First-principles data

Q: What does r²SCAN give for an In atom (bonded to 6 O; 3.56 Å from the defect) at an O vacancy (charge +2; the missing O was bonded to 3 In and 1 Ga; nearest metals In at 2.0 Å, Ga at 2.2 Å, In at 2.4 Å, In at 2.8 Å and Zn at 3.5 Å) in amorphous InGaZnO4 of low density (4.75 g/cm³) (remark: such values missed their lab check, which had only other elements; a learned potential made the glass)?
A: The ¹¹⁵In nuclear quadrupole coupling constant (C_Q) is -262 MHz and the electric-field-gradient (EFG) asymmetry η is 0.29.